Calculated properties

| crystal | case | functional | remark | result |
|---|---|---|---|---|
| pristine NiAl(110) | ordered monolayer of the sulfonic acid C18H38O3S (R-SO3H → RSO3* + ½ H2, R = octadecyl), grafting density 3.46 molecules/nm², 2 per simulation cell | rev-vdW-DF2 | not checked against measurements | energy of reaction per attached molecule starting from the unfunctionalised substrate and the gas (negative if downhill) -3.26 eV; ΔE_rxn per unit area (vs uncoated surface + gas, negative if exothermic) -11.3 eV/nm²; work function of the bare surface 4.93 eV |
| bare rutile SnO2(110) | ordered monolayer of the thiol C12H10S (R-SH → RS* + H*, R = biphenyl-4-yl, H* on a surface anion), 3.11 molecules per nm², 2 per cell | rev-vdW-DF2 | not checked against measurements; sensitive to the slab's thickness | energy of reaction per attached molecule starting from the unfunctionalised substrate and the gas (negative if downhill) -2.34 eV; ΔE_rxn per unit area (vs uncoated surface + gas, negative if exothermic) -7.3 eV/nm² |
| ZrO2(-111) (monoclinic, clean surface) | ordered monolayer of the phosphonic acid C12H11O3P (R-PO(OH)2 → RPO3H* + H*, R = biphenyl-4-yl, H* on a surface anion), grafting density 2.25 molecules/nm², 1 per simulation cell | r2SCAN+rVV10 on rev-vdW-DF2 geometries | not checked against measurements; protons moved, so the layer isn't quite the equation's product | energy of reaction per attached molecule starting from the unfunctionalised substrate and the gas (negative if downhill) -4.08 eV |
| pristine GaN(10-10) | ordered monolayer of the alcohol C8H18O (R-OH → RO* + H*, R = octyl, H* on a surface anion), grafting density 3.04 molecules/nm², 1 per simulation cell | optB88-vdW on rev-vdW-DF2 geometries | not checked against measurements | energy of reaction per attached molecule starting from the unfunctionalised substrate and the gas (negative if downhill) -3.35 eV |
| bare tetragonal SrTiO3(001), TiO2-ended | ordered monolayer of the amine C12H27N (R-NH2 → RNH2*, R = dodecyl), grafting density 3.3 molecules/nm², 1 per simulation cell | r2SCAN+rVV10 on rev-vdW-DF2 geometries | not checked against measurements | energy of reaction per attached molecule starting from the unfunctionalised substrate and the gas (negative if downhill) -2.20 eV |
| adsorbate-free Pt(111) surface | ordered monolayer of the carboxylic acid C7H6O2 (R-COOH → RCOO* + ½ H2, R = phenyl), grafting density 3.75 molecules/nm², 1 per simulation cell | BEEF-vdW on rev-vdW-DF2 geometries | not checked against measurements | energy of reaction per attached molecule starting from the unfunctionalised substrate and the gas (negative if downhill) -0.20 eV; work function of the bare surface 5.93 eV |
| adsorbate-free rutile-type GeO2(110) | ordered monolayer of the carboxylic acid C19H38O2 (R-COOH → RCOO* + H*, R = octadecyl, H* on a surface anion), grafting density 3.74 molecules/nm², 2 per simulation cell | optB88-vdW on rev-vdW-DF2 geometries | not checked against measurements; sensitive to the slab's thickness | energy of reaction per attached molecule starting from the unfunctionalised substrate and the gas (negative if downhill) -4.12 eV |
| pristine AlN(10-10) | ordered monolayer of the phosphonic acid C6H6F9O3P (R-PO(OH)2 → RPO3H* + H*, R = 1H,1H,2H,2H-perfluorohexyl, H* on a surface anion), grafting density 2.16 molecules/nm², 1 per simulation cell | r2SCAN+rVV10 on rev-vdW-DF2 geometries | not checked against measurements; protons moved, so the layer isn't quite the equation's product | energy of reaction per attached molecule starting from the unfunctionalised substrate and the gas (negative if downhill) -7.53 eV |
| adsorbate-free Ag(111) surface | ordered monolayer of C6H6O (R-OH → RO* + ½ H2, R = phenyl), grafting density 3.97 molecules/nm², 2 per simulation cell | optB88-vdW on rev-vdW-DF2 geometries | not checked against measurements | energy of reaction per attached molecule starting from the unfunctionalised substrate and the gas (negative if downhill) -0.37 eV |
| adsorbate-free Ni(111) surface | ordered monolayer of the phosphonic acid C11H25O3P (R-PO(OH)2 → RPO3H* + ½ H2, R = undecyl), grafting density 3.21 molecules/nm², 1 per simulation cell | optB88-vdW on rev-vdW-DF2 geometries | not checked against measurements | energy of reaction per attached molecule starting from the unfunctionalised substrate and the gas (negative if downhill) -2.76 eV |
| bare Ir(111) | ordered monolayer of the phosphonic acid C11H23O3P (R-PO(OH)2 → RPO3H* + ½ H2, R = undec-10-enyl), 5.24 molecules per nm², 1 per cell | BEEF-vdW on rev-vdW-DF2 geometries | not checked against measurements; a thicker slab probably binds a little more strongly | energy of reaction per attached molecule starting from the unfunctionalised substrate and the gas (negative if downhill) -1.25 eV |
| hydroxylated monoclinic HfO2(001), with 7.6 bridging OH per nm² | ordered monolayer of the aminosilane C22H49NSi (O-H* + R-SiMe2(NMe2) → O-SiMe2R* + HNMe2, R = octadecyl), 2.53 molecules per nm², 2 per cell | r2SCAN+rVV10 on rev-vdW-DF2 geometries | not checked against measurements | energy of reaction per attached molecule starting from the unfunctionalised substrate and the gas (negative if downhill) -2.11 eV |
| bare Cu(110) | ordered monolayer of the amine C18H39N (R-NH2 → RNH2*, R = octadecyl), 5.58 molecules per nm², 1 per cell | r2SCAN+rVV10 on rev-vdW-DF2 geometries | not checked against measurements; a thicker slab binds a little more weakly | energy of reaction per attached molecule starting from the unfunctionalised substrate and the gas (negative if downhill) -2.28 eV |
| pristine (0001) surface of hexagonal La2O3 | ordered monolayer of the sulfonic acid C4H10O3S (R-SO3H → RSO3* + H*, R = butyl, H* on a surface anion), grafting density 2.99 molecules/nm², 2 per simulation cell | rev-vdW-DF2 | not checked against measurements; includes a rearrangement of the surface | energy of reaction per attached molecule starting from the unfunctionalised substrate and the gas (negative if downhill) -2.80 eV; ΔE_rxn per unit area (vs uncoated surface + gas, negative if exothermic) -8.4 eV/nm² |
| bare W(110) | ordered monolayer of the carboxylic acid C9H18O2 (R-COOH → RCOO* + ½ H2, R = octyl), 4.72 molecules per nm², 1 per cell | rev-vdW-DF2 | not checked against measurements; a carboxylate has bent over, and binds through its carbon too | energy of reaction per attached molecule starting from the unfunctionalised substrate and the gas (negative if downhill) -2.81 eV; ΔE_rxn per unit area (vs uncoated surface + gas, negative if exothermic) -13.3 eV/nm² |
| pristine RuO2(110) | ordered monolayer of the thiol C12H26S (R-SH → RS* + H*, R = dodecyl, H* on a surface anion), grafting density 5.1 molecules/nm², 2 per simulation cell | r2SCAN+rVV10 on rev-vdW-DF2 geometries | not checked against measurements; r2SCAN+rVV10's magnetism here may be an artefact; a packing that reacted further is lower, so the layer may not last; without spin, though the layer may be magnetic | energy of reaction per attached molecule starting from the unfunctionalised substrate and the gas (negative if downhill) -2.86 eV |